Simulation summary

formula; space group; case; method; remark; ballistic conductance per width (Fermi level shifted by -0.2 eV) [G₀/nm]; ballistic conductance per width (Fermi level shifted by -0.1 eV) [G₀/nm]; ballistic conductance per width (Fermi level shifted by +0.1 eV) [G₀/nm]; ballistic conductance per width (Fermi level shifted by +0.2 eV) [G₀/nm]
CoSi; P2_13; isolated 0.62 nm thick (110) slab, 12 atomic layers, both faces Si-terminated and cut 0.58 Å above the next Co/Si layer, with 3.7 Cl atoms/nm² adsorbed in an ordered layer on the top face, 300 K, current along [001]; r2SCAN meta-GGA; "not checked against measurements; magnetic here, unlike the bulk, perhaps spuriously; functionals differ widely on its moments; very sensitive to the Fermi level"; 1.85; 1.59; 0.964; 1.82